## 4H-SiC, Li substituting for C (Li_{C}), 4H polytype, quasi-cubic (k) C site, charge +1, Li relaxed off the site, like an interstitial beside a vacancy
r²SCAN results
Li displacement from the ideal lattice site: 1.75 Å